Computed values

r2SCAN meta-GGA predicts that tetragonal Pd2Cu2InSn(100) (I4mm, #107) (7.5-Å-thick slab) has a density of electronic states g(E) within roughly 0.2 eV on either side of the Fermi level of 0.405 states/eV per atom.

HSE06 hybrid DFT gives the (110) surface of AgCuSn (F-43m) (10.7 Å film) (remark: doubtful) a density of electronic states g(E) within roughly 0.2 eV on either side of the Fermi level of 0.375 states/eV per atom.

SCAN+rVV10 gives tetragonal CoPtCu2 (I-4m2, #119) (remark: doubtful: the run may have ended in a false, metastable or unconverged electronic or spin state) a density of electronic states g(E) within roughly 0.2 eV on either side of the Fermi level of 1.032 states/eV per atom, a ⟨v_F⟩ of 2.582 10⁵ m/s, a near-E_F spin polarization of -75.01 % and a maximum local spin moment of 2.154 μB.

r2SCAN meta-GGA predicts that tetragonal ZrCo2P2(100) (I4/mmm, #139) (3.7-Å-thick slab) has a density of electronic states g(E) within roughly 0.2 eV on either side of the Fermi level of 0.752 states/eV per atom, a near-E_F spin polarization of -0.07 % and a maximum local spin moment of 0.054 μB.

DFT (PBEsol) gives a (100) thin film of Mg4PdAl (around 10 Å in thickness) (remark: doubtful) a density of electronic states g(E) within roughly 0.2 eV on either side of the Fermi level of 0.456 states/eV per atom.

PBEsol+SOC predicts that tetragonal Ho2SbO2 (I4/mmm, #139) has a density of electronic states g(E) within roughly 0.2 eV on either side of the Fermi level of 1.497 states/eV per atom, a maximum local spin moment of 3.632 μB and a maximum absolute local orbital moment of 3.763 μB.

r2SCAN meta-GGA gives rhombohedral SnC (tin carbide) (R-3m, #166) a density of electronic states g(E) within roughly 0.2 eV on either side of the Fermi level of 0.086 states/eV per atom.

r2SCAN meta-GGA gives orthorhombic WRh3(100) (Pmmn, #59) (10.8-Å-thick slab) a density of electronic states g(E) within roughly 0.2 eV on either side of the Fermi level of 1.021 states/eV per atom.

r2SCAN meta-GGA predicts that orthorhombic Sc2Pt5Zn(100) (Pbam, #55) (5.6-Å-thick slab) has a density of electronic states g(E) within roughly 0.2 eV on either side of the Fermi level of 0.392 states/eV per atom.

HSE06 hybrid DFT predicts that the (10-10) surface of BaCa3Pd (P63/mmc) (14.1 Å film) has a density of electronic states g(E) within roughly 0.2 eV on either side of the Fermi level of 0.723 states/eV per atom.

r²SCAN+SOC gives the (001) surface of Rh4InSn6 (I-42m) (14.5 Å film) (remark: doubtful) a density of electronic states g(E) within roughly 0.2 eV on either side of the Fermi level of 0.353 states/eV per atom.

MS-B86bl predicts that a (001) thin film of Nb2VC2 (thickness: approx. 11 Å, indexing: ordered cell, substitution: Cr for outermost V) has a density of electronic states g(E) within roughly 0.2 eV on either side of the Fermi level of 0.475 states/eV per atom, a near-E_F spin polarization of 19.97 % and a maximum local spin moment of 2.761 μB.